{"compound": "MgAgAs-type ErNiSb", "method": "r²SCAN", "DOS within ~0.2 eV of E_F [states/eV per atom]": 2.050, "mean magnitude of the group velocity on the Fermi surface [10⁵ m/s]": 0.186, "spin polarization near the Fermi level [%]": -99.00, "largest single-site spin moment (m_max) [μ_B]": 2.884}
{"compound": "Ti3Ni", "system": "film, in (001) orientation,, ~8 Å thick, outermost Ni replaced by Pt", "method": "PBEsol", "DOS within ~0.2 eV of E_F [states/eV per atom]": 1.444, "spin polarization near the Fermi level [%]": 1.69, "largest single-site spin moment (m_max) [μ_B]": 0.097}
{"compound": "ZrCoNiSn", "space_group": "F-43m", "method": "PBEsol", "DOS within ~0.2 eV of E_F [states/eV per atom]": 0.960, "mean magnitude of the group velocity on the Fermi surface [10⁵ m/s]": 2.348, "Hill shear modulus [GPa]": 50.48, "E_VRH [GPa]": 138.0, "elastic constant C11 [GPa]": 218.3, "elastic constant C12 [GPa]": 149.5}
{"compound": "W3GeSi5", "space_group": "I4mm", "system": "(110) surface, 6.8 Å film", "method": "r²SCAN", "DOS within ~0.2 eV of E_F [states/eV per atom]": 0.604}
{"compound": "(010)-oriented Hf4TiC2N3 surface", "space_group": "Immm", "system": "film 9.0 angstroms in thickness", "method": "TM", "DOS within ~0.2 eV of E_F [states/eV per atom]": 0.236}
{"compound": "(10-10)-oriented Fe3As surface", "space_group": "P63/mmc", "system": "film 4.3 angstroms in thickness", "method": "HSE03", "DOS within ~0.2 eV of E_F [states/eV per atom]": 0.361, "spin polarization near the Fermi level [%]": 4.48, "largest single-site spin moment (m_max) [μ_B]": 2.995}
{"compound": "(100)-oriented CaNi2SiAs surface", "space_group": "I4mm", "system": "film 4.0 angstroms in thickness", "method": "r2SCAN-L", "DOS within ~0.2 eV of E_F [states/eV per atom]": 0.713}
{"compound": "(110)-oriented RhNiCu4 surface", "space_group": "P4/mmm", "system": "film 3.6 angstroms in thickness", "method": "mBEEF", "remark": "doubtful", "DOS within ~0.2 eV of E_F [states/eV per atom]": 0.607}
{"compound": "(110)-oriented Hf2NiC surface", "space_group": "Cmcm", "system": "film 9.8 angstroms in thickness", "method": "PBEsol", "DOS within ~0.2 eV of E_F [states/eV per atom]": 0.613}
{"compound": "Pd3Au", "space_group": "I4/mmm", "method": "v2-sregTM", "DOS within ~0.2 eV of E_F [states/eV per atom]": 1.579, "mean magnitude of the group velocity on the Fermi surface [10⁵ m/s]": 2.312}
{"compound": "(111)-oriented Hf3Si surface", "space_group": "Pm-3m", "system": "film 12.2 angstroms in thickness", "method": "r2SCAN+SOC", "DOS within ~0.2 eV of E_F [states/eV per atom]": 0.939}
{"compound": "Ta3GeSi5", "system": "film, in (001) orientation,, film thickness ca. 13 Å, {0001} surface in the underlying hexagonal setting", "method": "PBEsol", "DOS within ~0.2 eV of E_F [states/eV per atom]": 0.643}
{"compound": "TaTe5", "space_group": "Cmcm", "system": "two-dimensional structure, thickness of 2 layers", "method": "optB88-vdW", "DOS within ~0.2 eV of E_F [states/eV per atom]": 0.451}
{"compound": "(001)-oriented Ti5Nb2 surface", "space_group": "C2/c", "system": "film 5.4 angstroms in thickness", "method": "HSE06", "remark": "doubtful: the cells may differ in a second way, such as a distortion that only some of them made, so their differences needn't come from the stated change", "DOS within ~0.2 eV of E_F [states/eV per atom]": 0.794}
{"compound": "(010)-oriented Hf3WC4 surface", "space_group": "C2/m", "system": "film 4.8 angstroms in thickness", "method": "HSE06", "DOS within ~0.2 eV of E_F [states/eV per atom]": 0.235}
{"compound": "MgCu5", "space_group": "C2/m", "system": "(100) surface, 15.5 Å film", "method": "PBEsol", "DOS within ~0.2 eV of E_F [states/eV per atom]": 0.301}